Simulation summary

Task: estimate the r2SCAN result for an O vacancy plus added NH near the interface between amorphous HfO₂ and the amorphous In₂O₃ beneath it (0.6 Å into the a-In₂O₃ from interface 1) (remark: one site in one model; shallow levels aren't counted; the passivant doesn't stay bonded at the defect; includes a wider rearrangement of the stack).
Answer: lowest-formation-energy charge state with the Fermi level at the valence band edge of amorphous In₂O₃ 4 e and q at E_F = E_CBM of amorphous In₂O₃ 0.00 e

Q: What does r²SCAN+rVV10 give for the etch step (*O)3Si(CH3) + H2O(g) → (*O)2Si(CH3)(OH) + *OH (H2O breaking the Si-O back bond) on amorphous SiO2 with 4.1 Si-CH3 per nm² (at the Si that starts bonded to O at 1.61, O at 1.64, O at 1.66 and C at 1.84 Å, whose 1.66 Å bond breaks, 1.45 nm² cell) (remark: may include the release of crowding strain; one patch of a glass that a learned potential made; one site of one small amorphous model; charges from the smooth valence density)?
A: The net Bader charge on the atoms originating from the gas, with the products adsorbed is -0.13 e.

Task: estimate the B2GP-PLYP-D3(BJ)//ωB97X-D3(BJ) result for the gas-phase dissociative electron attachment e⁻ + RhMe3 → RhMe2 + CH3⁻ (remark: not checked against measurements).
Answer: thermochemical threshold E_th(0 K) 2.58 eV

Task: estimate the PBE0-D3(BJ)/SMD//B3LYP-D4 result for the reaction of H₂O with Si(OH)₃(OHfF₃) in water to give Si(OH)₄ and HfF₃(OH) (undissociated species, c = 1 mol/L, pure H2O as implicit solvent only) (remark: checked against only a few measurements).
Answer: Gibbs free energy change for the reaction at 25 °C 5.1 kJ/mol

Q: What does transition-state theory on r²SCAN-D4//ωB97M-V give for the gas-phase reaction MoOBr4 + NH3 → MoOBr3(NH2) + HBr (remark: not checked against measurements; the saddle lies below the separated products; the program warned about an electronic state; the barrier from the reactants' complex may be much higher)?
A: The log10 k_eff (s⁻¹) per molecule at 100 Pa co-reactant pressure and 200 °C is -0.5, the log10 k_eff (s⁻¹) per molecule at 100 Pa co-reactant pressure and 300 °C is 0.0 and the log10 k_eff (s⁻¹) per molecule at 100 Pa co-reactant pressure and 400 °C is 0.4.

Q: What does r²SCAN+rVV10 give for a surface Al atom (bonded to 9 Al, and to Cl of the adsorbate; 0.1 Å above the adsorbate-free surface's top heavy atom; one of 2 alike) beside intact adsorbed BCl3 on bare Al(111) slab (surface concentration Γ = 0.91 nm⁻²)?
A: The shortest Al-Al bond distance is 2.78 Å, the maximum Al–Al bond length is 2.94 Å and the length of the Al-Cl bond to the adsorbed species is 2.47 Å.

Q: What does r2SCAN give for the 9 O atoms (those within 4 Å of the defect) at interstitial H (charge -1; as H on metal; nearest metals Zn at 1.7 Å, Zn at 1.8 Å, Zn at 3.5 Å, Ga at 3.6 Å and In at 3.7 Å) in low-density a-InGaZnO₄ model with ρ = 5.24 g·cm⁻³ (remark: not checked against measurements; a learned potential made the glass; usually not the lowest form at this charge; includes a lasting rearrangement of the glass; without the cell's charged background, about 0.2 eV higher per unit of positive charge)?
A: The average initial-state O 1s core-level binding energy shift relative to the same atoms in the defect-free structure is -0.26 eV.

Q: What does RPBE//rev-vdW-DF2 give for Al(N(CH₃)₂)3/RuAl(100) (Al-terminated) (remark: the same calculation in rev-vdW-DF2 missed its lab check on binding energies)?
A: The G_ads (harmonic), 10 Pa, 200 °C is 0.43 eV, the G_ads (harmonic), 10 Pa, 300 °C is 0.75 eV and the G_ads (harmonic), 10 Pa, 400 °C is 1.07 eV.

Q: What does ωB97M-V/C-PCM//B3LYP-D4 give for the reaction [SiF₃–OB(OH)₃]⁻(aq) + HF₂⁻(aq) (Si–O cleavage, borosilicate glass cluster model) (3 added explicit waters, c(etchant) = 1 mol/L, along the associative path) (remark: this method missed its lab check; continuum solvation is poor at so high a charge)?
A: The Gibbs free energy of the reactant complex relative to the separated reactants at 25 °C is 32.0 kJ/mol, the free energy of the Si–F bond-forming transition state TS1 relative to the isolated reactants at 25 °C is 37.4 kJ/mol, the free-energy difference at 25 °C (first intermediate, an adduct, minus separated reactants) is -3.1 kJ/mol, the G(TS2) − G(separated reactants) for the Si–O bond-forming and H-transfer step at 25 °C is 15.8 kJ/mol, the Gibbs free energy change from the separated reactants to the second intermediate, an adduct, at 25 °C is -6.8 kJ/mol and the Gibbs free energy of TS3 (H transfer) relative to the separated reactants at 25 °C is -4.8 kJ/mol.

Task: estimate the HSE06//r²SCAN+rVV10 result for the clean (101̄0) surface of AlN following HCl adsorption to a coverage of 4.3 molecules/nm² (periodic surface cell, 0.93 nm² in area).
Answer: energy of the highest occupied electronic state in the slab's upper half, with the vacuum level at zero -8.06 eV and E_LUMO − E_vac for the upper half of the slab -3.00 eV

Task: estimate the HSE06 on r²SCAN geometries result for a Zn atom (bonded to 4 O; 2.76 Å from the defect) at an O vacancy (charge 0; the missing O was bonded to 1 Ga and 2 Zn; nearest metals Ga at 1.6 Å, Zn at 1.6 Å, Zn at 2.8 Å, Zn at 3.0 Å and Zn at 3.3 Å) in amorphous indium gallium zinc oxide with an atomic ratio of In:Ga:Zn = 2:1:1 (remark: such values missed their lab check; a learned potential made the glass).
Answer: C_Q(⁶⁷Zn) 20.3 MHz

Task: estimate the HSE06 on r²SCAN geometries result for an O atom (bonded to 4 In; 3.15 Å from the defect) at an O vacancy (charge +2; the missing O was bonded to 3 In; nearest metals In at 2.1 Å, In at 2.5 Å, In at 3.3 Å, In at 3.4 Å and In at 3.5 Å) in amorphous In2O3 (remark: such values missed their lab check; a learned potential made the glass; includes a lasting rearrangement of the glass).
Answer: oxygen-17 quadrupolar coupling C_Q 3.11 MHz